| formula | space group | method | ε(0) | expt. |
|---|---|---|---|---|
| Nd4Na5Si4O16F | I-4, no. 82 | r2SCAN | 12 | - |
| Lu2O3 | R-3c | r2SCAN | 14 | Lu2O3 (cubic, Ia-3): static permittivity = 12.5 (bulk value) |
| molybdenum dibromide dioxide | Cc, no. 9 | r2SCAN and r2SCAN+rVV10 | 7 | - |
| SrCl2·6H2O | P321, no. 150 | r2SCAN and r2SCAN+rVV10 | 6 | static permittivity = 8.52 (298 K) |
| Al2SrSb2O7 | R32, no. 155 | r2SCAN | 8 | - |
| Ga8O5(BO4)(BO3)3 | Cm | r2SCAN | 8 | - |
| SrAg2SiS4 | I222 | r2SCAN | 12 | - |
| pyrite-type platinum pernitride | - | r2SCAN | 19 | - |